Relaxed structures from a DFT study of interstitial C near the interface of SiO2 on 4H-SiC(1-100)

They can include metastable forms and reference structures, such as a clean host or a free molecule. Learned potentials proposed many of the starting structures, and made any amorphous part.

A periodic cell (C161H8O138Si224, charge -1, net moment 1 μB), relaxed in HSE06:
531
Lattice="12.3112 10.0772 0 -12.3112 10.0772 0 -0.1149 0.7693 25.09" pbc="T T T"
C 4.647 7.205 0.127
Si -4.682 5.165 0.204
C -4.541 7.071 0.218
C -7.693 7.196 0.168
C 1.505 7.155 0.232
H -9.263 10.034 0.194
H 3.052 10.016 0.184
Si 4.534 15.358 0.186
Si 1.461 5.252 0.331
C 7.783 7.087 0.279
Si -4.66 15.249 0.325
Si 1.488 15.372 0.336
C 1.501 17.261 0.257
Si -1.558 5.14 0.389
C -1.562 7.033 0.378
Si -1.552 15.219 0.392
C -1.562 17.111 0.386
Si 3.046 2.818 1.108
Si 3.092 7.725 1.109
Si -9.244 7.765 1.145
Si -6.135 7.774 1.071
Si 6.171 7.761 1.072
Si 3.037 12.86 1.134
C 6.079 14.653 1.066
Si -0.011 2.658 1.187
C -3.162 4.54 1.154
C -0.032 4.541 1.248
C 3.063 4.677 1.155
Si -0.01 7.742 1.184
Si -3.085 7.755 1.214
Si 9.231 7.766 1.235
C -9.256 9.63 1.215
C -0.062 9.626 1.21
C 3.056 9.609 1.204
C -6.131 9.655 1.185
C -3.107 9.651 1.205
C 6.178 9.655 1.181
C 9.208 9.66 1.214
Si -0.002 12.718 1.177
Si -6.197 12.796 1.179
Si 6.105 12.766 1.157
C -3.114 14.612 1.203
C 0.007 14.608 1.198
C -6.229 14.658 1.154
C 3.045 14.755 1.198
Si -0.024 17.837 1.198
C -0.067 19.713 1.221
Si -3.117 2.695 1.251
Si -3.11 12.772 1.263
C 1.544 2.09 2.034
Si -7.708 10.289 2.036
Si 1.518 10.257 2.048
Si 4.6 10.27 2.029
C -7.754 12.179 2.014
C 1.544 12.156 2.042
C 4.557 12.175 2.015
C -1.562 2.081 2.098
Si -10.8 10.28 2.054
Si -4.634 10.269 2.111
Si -1.571 10.256 2.112
Si 7.672 10.266 2.108
Si 10.735 10.268 2.12
C -1.548 12.149 2.095
C -4.66 12.158 2.096
C 7.64 12.163 2.087
Si -6.194 5.217 2.885
Si -3.126 5.211 2.934
Si 3.064 5.239 2.914
Si 6.104 5.215 2.901
C -6.154 7.116 2.868
C 3.068 7.131 2.916
C 6.154 7.119 2.879
C 3.063 17.215 2.931
Si -0.027 5.201 2.984
C -3.095 7.107 2.964
C -0.017 7.101 2.955
Si -3.114 15.289 2.961
Si -0.017 15.275 2.967
Si 3.055 15.328 2.96
C -3.089 17.186 2.982
C -0.017 17.176 2.958
Si 1.525 2.712 3.814
C -4.664 4.594 3.816
C -1.586 4.593 3.846
C 4.582 4.599 3.83
Si -4.638 7.735 3.822
Si -1.551 7.731 3.844
Si 1.53 7.739 3.82
Si 4.609 7.746 3.787
Si 7.667 7.734 3.825
Si -7.699 7.755 3.791
C -10.802 9.636 3.833
C -7.707 9.641 3.816
C 1.512 9.63 3.83
C 4.602 9.639 3.815
Si -7.737 12.792 3.8
Si -4.649 12.789 3.846
Si 1.524 12.779 3.822
Si 4.578 12.784 3.803
Si 7.658 12.783 3.841
C -4.657 14.675 3.836
C -1.564 14.665 3.847
C 4.593 14.676 3.814
Si 1.521 17.826 3.832
Si -1.563 2.707 3.851
C 1.525 4.599 3.851
C -4.633 9.621 3.864
C -1.565 9.618 3.868
C 7.677 9.624 3.863
C 10.747 9.621 3.873
Si -1.556 12.778 3.85
C 1.524 14.671 3.854
Si -1.553 17.81 3.855
Si -0.02 0.188 4.729
C -0.019 2.084 4.717
Si -9.255 10.264 4.704
Si -6.18 10.267 4.714
Si -3.098 10.259 4.741
Si -0.018 10.258 4.726
Si 3.057 10.258 4.701
Si 6.129 10.262 4.712
Si 9.21 10.259 4.743
C -9.261 12.157 4.707
C -6.193 12.158 4.698
C -3.099 12.156 4.73
C -0.016 12.155 4.72
C 3.053 12.155 4.706
C 6.118 12.157 4.698
C 9.206 12.156 4.729
Si -4.648 5.226 5.593
Si -1.573 5.225 5.61
Si 1.516 5.225 5.616
Si 4.586 5.226 5.59
C -7.707 7.123 5.579
C -4.638 7.117 5.598
C -1.559 7.116 5.619
C 1.519 7.12 5.611
C 4.601 7.124 5.582
C 7.673 7.119 5.605
Si -4.646 15.303 5.601
Si -1.563 15.301 5.614
Si 1.513 15.303 5.623
Si 4.595 15.304 5.587
C -1.556 17.192 5.626
C 1.518 17.197 5.615
Si -0.028 2.709 6.484
C -3.106 4.595 6.493
C -0.037 4.597 6.503
C 3.055 4.596 6.507
Si -9.246 7.743 6.484
Si -6.172 7.746 6.475
Si -3.098 7.744 6.493
Si -0.023 7.741 6.502
Si 3.064 7.741 6.483
Si 6.136 7.744 6.476
C -9.259 9.631 6.483
C -6.175 9.633 6.485
C -3.092 9.632 6.51
C -0.023 9.629 6.502
C 3.052 9.63 6.483
C 6.135 9.632 6.485
C 9.219 9.632 6.511
Si -9.265 12.784 6.471
Si -6.184 12.784 6.46
Si -3.095 12.784 6.497
Si -0.027 12.783 6.487
Si 3.048 12.781 6.472
Si 6.128 12.781 6.46
Si 9.213 12.783 6.496
C -6.189 14.67 6.475
C -3.098 14.673 6.497
C -0.033 14.672 6.509
C 3.06 14.673 6.499
C 6.124 14.669 6.47
Si -3.099 17.821 6.497
Si -0.023 17.82 6.509
C -0.023 19.708 6.504
C -7.719 12.155 7.328
C 4.593 12.154 7.328
C -1.556 2.089 7.397
C 1.501 2.08 7.359
Si -10.798 10.264 7.375
Si -7.717 10.261 7.353
Si -4.635 10.265 7.37
Si -1.554 10.266 7.394
Si 1.513 10.261 7.373
Si 4.593 10.259 7.353
Si 7.675 10.264 7.37
Si 10.757 10.268 7.395
C -4.643 12.158 7.354
C -1.554 12.165 7.399
C 1.504 12.156 7.359
C 7.667 12.157 7.355
C -6.163 7.117 8.245
C 6.146 7.117 8.247
Si -6.187 15.302 8.236
Si 6.126 15.303 8.233
Si -3.101 5.229 8.265
Si -0.046 5.226 8.281
Si 3.056 5.223 8.284
C -3.097 7.122 8.269
C -0.034 7.119 8.289
C 3.064 7.118 8.273
Si -3.098 15.306 8.267
Si -0.044 15.303 8.286
Si 3.059 15.3 8.281
C -3.096 17.199 8.273
C -0.032 17.196 8.293
C 3.066 17.195 8.271
Si 1.49 2.698 9.123
C -4.653 4.596 9.097
Si -7.685 7.733 9.139
Si -4.633 7.75 9.147
Si 4.624 7.732 9.14
Si 7.677 7.749 9.148
C -7.711 9.616 9.119
C -4.627 9.635 9.142
C 4.599 9.616 9.119
C 7.684 9.634 9.142
Si -7.715 12.783 9.076
Si -4.645 12.787 9.117
Si 1.492 12.775 9.123
Si 4.597 12.782 9.075
Si 7.666 12.786 9.118
C -4.652 14.674 9.098
C 1.496 14.665 9.149
Si -1.556 2.714 9.181
C -1.582 4.606 9.211
C 1.491 4.588 9.15
C 4.61 4.595 9.17
Si -1.577 7.749 9.18
Si 1.516 7.743 9.15
C -10.805 9.63 9.154
C -1.551 9.638 9.173
C 1.505 9.63 9.154
C 10.761 9.639 9.174
Si -1.555 12.791 9.183
C -1.579 14.683 9.215
C 4.613 14.672 9.166
Si -1.577 17.827 9.183
Si 1.519 17.821 9.152
C -9.255 12.124 9.907
C 3.057 12.124 9.906
Si -9.246 10.228 10.003
Si 3.064 10.227 10.002
Si -6.179 10.266 9.986
Si -3.091 10.277 10.038
Si 6.131 10.265 9.985
Si 9.22 10.276 10.037
C -6.199 12.148 9.953
C 6.112 12.148 9.953
C -3.112 12.159 10.016
C 9.199 12.159 10.015
C -0.011 2.098 10.103
Si -0.019 10.271 10.077
C -0.01 12.175 10.102
Si -0.018 20.348 10.078
Si -4.661 5.236 10.839
Si -4.661 15.313 10.84
Si 1.482 5.236 10.911
C -7.641 7.115 10.924
C -4.628 7.135 10.93
C 1.519 7.126 10.928
C 4.667 7.114 10.927
C 7.682 7.135 10.931
Si 1.488 15.313 10.91
C 1.523 17.203 10.93
Si 4.649 5.221 10.975
Si -1.594 5.258 11.013
C -1.599 7.152 10.987
Si -1.593 15.336 11.016
Si 4.652 15.298 10.972
C -1.598 17.229 10.99
Si -9.274 12.778 11.6
Si 3.04 12.778 11.599
C 3.033 4.588 11.735
Si -6.241 12.755 11.701
Si 6.07 12.754 11.702
C 3.039 14.666 11.733
C -3.191 4.567 11.779
Si 3.111 7.696 11.767
Si -6.133 7.807 11.821
Si -0.03 7.763 11.801
Si 6.177 7.807 11.822
C -9.232 9.569 11.786
C 3.077 9.569 11.785
C -6.17 9.681 11.752
C -3.088 9.699 11.827
C 6.14 9.681 11.751
C 9.223 9.698 11.824
Si -3.1 12.766 11.785
Si 9.211 12.765 11.783
C -6.103 14.627 11.848
C -3.191 14.645 11.782
C 6.209 14.627 11.848
Si -0.027 17.838 11.803
Si 3.115 17.774 11.766
Si -0.011 2.752 11.915
C -0.046 4.649 11.919
Si -3.135 7.823 11.862
C -0.017 9.627 11.874
Si -0.01 12.83 11.912
C -0.04 14.726 11.915
Si -3.136 17.899 11.862
C -0.014 19.703 11.874
C 1.616 2.053 12.643
Si -7.716 10.283 12.639
Si 4.594 10.281 12.639
C 1.617 12.133 12.639
C -7.795 12.172 12.58
C -4.706 12.201 12.626
C 4.517 12.171 12.581
C 7.606 12.202 12.624
C -1.574 2.087 12.702
Si -10.738 10.224 12.677
Si 1.571 10.227 12.672
Si -4.66 10.335 12.657
Si 7.651 10.336 12.655
C -1.572 12.167 12.702
Si -1.547 10.295 12.777
Si 10.764 10.292 12.772
O -3.618 4.942 13.132
O -3.619 15.019 13.136
O 3.278 6.922 13.218
O 3.29 17.003 13.218
O -0.078 7.102 13.301
O -0.073 17.175 13.301
Si 2.98 5.335 13.437
O -5.924 7.506 13.448
O 6.386 7.508 13.449
Si 2.994 15.414 13.434
O -3.338 7.569 13.492
Si -5.16 14.522 13.509
Si 7.153 14.522 13.508
O -3.34 17.647 13.492
Si 0.075 5.506 13.602
Si 0.09 15.579 13.596
H -1.641 2.472 13.728
H -1.638 12.555 13.727
O 2.122 2.525 13.925
O 2.121 12.606 13.921
O -4.996 12.911 13.865
O 7.316 12.911 13.864
H -7.676 9.832 14.045
H 4.633 9.831 14.045
Si -8.551 12.858 14.111
Si 3.759 12.858 14.111
O 1.555 5.249 14.179
O -10.577 9.723 14.209
O -4.699 9.729 14.171
O 1.722 9.73 14.204
O 7.612 9.732 14.169
O 1.57 15.33 14.176
O 3.991 4.406 14.313
Si -4.652 8.103 14.317
Si 7.658 8.105 14.316
O -1.493 9.835 14.35
O 10.822 9.82 14.338
O 4.001 14.481 14.31
O -5.68 5.117 14.845
O -0.937 5.086 14.785
O -0.909 15.138 14.78
O -5.693 15.191 14.842
O -8.117 12.171 15.48
O 4.179 12.172 15.484
Si 1.759 9.019 15.647
O 2.793 7.766 15.72
O 2.794 17.83 15.74
Si 1.765 19.089 15.655
O -4.652 7.826 15.908
O 7.659 7.832 15.907
O 0.236 8.542 15.947
Si -1.125 9.427 15.877
O 0.242 18.61 15.945
Si -1.12 19.494 15.865
O -1.323 3.106 16.445
Si -0.994 4.686 16.35
O -7.242 6.419 16.447
O 5.067 6.433 16.439
Si -0.974 14.769 16.351
Si 6.098 15.245 16.365
Si -6.221 15.255 16.364
O -1.307 13.191 16.471
O -2.352 8.69 16.592
O -2.347 18.767 16.585
O -10.023 10.11 16.738
O 2.28 10.12 16.725
O 11.523 10.713 16.744
Si -8.325 7.537 16.829
Si 3.977 7.546 16.819
O -0.799 10.716 16.772
Si -8.128 12.925 16.913
Si 4.187 12.927 16.916
O 5.477 13.871 16.947
O -6.855 13.891 16.957
O -2.189 15.574 17.017
O 2.92 3.835 17.096
O 0.432 4.931 17.109
O -2.2 5.46 17.073
O -7.686 9.033 17.087
O 4.614 9.042 17.089
O 2.951 13.949 17.112
O 0.444 15.017 17.132
O -4.899 5.282 17.244
Si -3.803 8.361 17.219
Si 8.512 8.368 17.215
O -4.899 15.365 17.232
Si -0.659 2.035 17.459
Si -0.617 12.121 17.467
O 0.878 2.438 17.744
Si -8.719 10.158 17.71
Si 3.575 10.163 17.709
O 0.931 12.516 17.698
Si 1.498 3.931 17.835
Si 1.523 14.016 17.842
O -4.536 9.641 17.938
O 7.789 9.664 17.918
O -8.127 11.653 17.919
O 4.17 11.658 17.925
Si -3.526 5.546 17.995
Si -3.507 15.625 17.954
O 3.226 7.121 18.19
O 3.255 17.196 18.216
O -3.641 7.153 18.32
O -3.629 17.228 18.303
O -1.373 2.082 18.895
O -1.263 12.2 18.932
O -3.373 14.418 19.04
O -3.448 4.39 19.141
O -9.125 9.61 19.179
O 3.143 9.609 19.167
O 1.762 4.365 19.361
O 1.781 14.416 19.382
Si 3.289 8.029 19.534
Si -4.319 10.213 19.473
Si 7.972 10.242 19.46
Si -8.998 8.034 19.555
O -2.755 9.801 19.64
O 9.524 9.793 19.659
O -4.442 11.874 19.708
O 7.835 11.904 19.72
O 4.763 7.796 20.125
O -7.531 7.784 20.169
Si -3.769 13.34 20.219
Si 8.499 13.35 20.292
O 2.027 7.62 20.419
O -0.65 8.203 20.374
O -5.338 9.334 20.437
O 6.919 9.401 20.393
O 2.039 17.724 20.439
O -0.664 18.247 20.387
Si -1.124 2.142 20.496
Si -1.058 12.26 20.537
Si 1.093 4.356 20.833
Si -1.679 9.403 20.773
Si -1.708 19.446 20.782
O 0.083 3.106 20.913
Si 1.185 14.433 20.886
O 0.304 5.768 21.011
Si 6.077 8.12 21.004
O 0.164 13.188 21.025
O -2.488 2.778 21.076
O 6.98 6.777 21.064
Si 0.575 7.364 21.064
Si -6.228 8.094 21.069
O 11.461 10.724 21.057
O -0.825 10.751 21.078
O -2.449 12.895 21.051
O 0.385 15.838 21.068
Si 0.587 17.447 21.082
O -5.402 6.706 21.254
O -4.582 14.307 21.253
O 7.736 14.289 21.413
O 2.237 4.112 21.957
O 9.621 8.946 21.98
O -2.669 8.988 21.97
O 2.415 14.235 21.956
Si -4.58 15.759 22.033
Si -4.538 5.667 22.168
O -3.095 6.436 22.352
O -3.122 16.474 22.375
O -6.829 8.39 22.53
O 5.499 8.41 22.473
O 0.648 7.881 22.576
O 0.638 17.99 22.587
Si -2.951 7.891 23.088
O -9.371 8.99 23.146
O 2.948 9.008 23.122
Si -2.979 17.931 23.109
Si 2.452 4.529 23.504
Si 2.737 14.593 23.506
Si 4.496 8.95 23.603
Si -7.832 8.955 23.638
O -5.004 5.478 23.723
O 5.666 5.67 23.681
O 3.447 5.77 23.706
Si 1.429 8.78 23.651
O -11.548 10.307 23.713
O 0.758 10.283 23.698
O 4.983 10.519 23.743
C -5.319 15.632 23.694
Si 1.412 18.88 23.669
O -7.337 10.513 23.776
O 4.087 15.503 23.766
O -4.319 8.237 23.934
O -1.815 10.946 23.922
O 10.496 10.933 23.924
O -4.657 10.99 23.895
O 7.659 10.981 23.892
O 1.456 15.504 23.927
O 1.065 5.208 24.016
O 7.998 8.236 23.985
H -1.635 5.485 24.072
O -1.673 8.104 24.061
H -1.639 15.562 24.074
O -1.679 18.156 24.063
O 2.862 3.304 24.543
Si -0.331 1.036 24.599
Si -0.321 11.101 24.586
Si -6.13 11.215 24.592
Si 6.182 11.196 24.578
Si -3.233 11.291 24.635
Si 9.078 11.281 24.636
O 2.86 13.348 24.577
O -0.107 2.647 24.804
O -0.082 12.72 24.79
O -6.336 12.816 24.792
O 5.974 12.806 24.769
O -3.212 12.909 24.85
O 9.093 12.902 24.843
Si 4.531 6.041 24.997
